Calculated properties

ScTa₃S₆ (#182); r2SCAN; modulus of rigidity: 68.1 GPa; Young's modulus: 166 GPa
TaCoNi (#74); r2SCAN; modulus of rigidity: 104 GPa; Young's modulus: 270 GPa
CsCl-type HfRu; r2SCAN; modulus of rigidity: 109 GPa; Young's modulus: 278 GPa
P2O5 (Cm); r²SCAN+rVV10; modulus of rigidity: 37 GPa; Young's modulus: 92 GPa [measured: P2O5 (amorphous): shear modulus = 12.1 GPa, Young's modulus = 31.3 GPa (293 K)]